Calculated properties

## KNiPb4 (I4/mcm)
r2SCAN results
cell volume per atom: 31.0 Å³ per atom

## B4V (#58)
r2SCAN results
formation energy from the elements: -0.32 eV per atom

## ordered K0.5Na0.5MoO2 (#194)
r2SCAN+U results
cell volume per atom: 12.7 Å³ per atom

## CoLaO6PbRu (#7)
r2SCAN results
bulk modulus K: 158 GPa

## Rb4Te3S3 (P1), (01-1) surface
r2SCAN+rVV10 results
surface formation energy: 0.29 J/m^2

## Ac3Al2LiO15Sr2Ta2 (#167)
HSE06 results
calculated VBM–CBM gap: 5.36 eV

## stannite copper cadmium tin sulfide
r2SCAN+rVV10 results
mass per unit volume: 4.83 g cm⁻³
energy relative to competing phases: 7 meV per atom
atomisation energy per atom: 3.70 eV per atom
experimental value: density = 4.77 g/cm³ (tetragonal, calculated from X-ray cell)

## Fe3Pt7 (C2/m)
r2SCAN results
modulus of elasticity in shear: 73 GPa
E-modulus: 199 GPa